Formula & Symmetry & Case & Functional & Result \\
\hline
yttrium gold selenide Y$_{6}$AuSe$_{5}$ & C2/m, no. 12 & (010)-oriented surface, 12.1 Å slab & vdW-DF-C09 & calculated band gap 0.00 eV \\
intermetallic TiRu$_{3}$Al$_{2}$ & P4/mmm, no. 123 & (110)-oriented surface, 8.5 Å slab & DFT (r2SCAN) & work function 4.61 eV \\
Mn$_{3}$Fe$_{6}$Si$_{2}$Ge & Immm, no. 71 & - & DFT-PBEsol & density of states within about 0.4 eV of the Fermi level 0.819 states/eV per atom; spin polarisation near the Fermi level 82.22 %; shear modulus (Hill average) 76.43 GPa; Young's modulus (Hill average) 208.6 GPa; highest zone-centre vibration of the computed cell 364.3 cm⁻¹; largest spin moment on one atom 2.458 μB \\
Ti$_{4}$C$_{3}$Sb & P6$_{3}$/mmc, no. 194 & - & TASK & density of states within about 0.4 eV of the Fermi level 0.367 states/eV per atom \\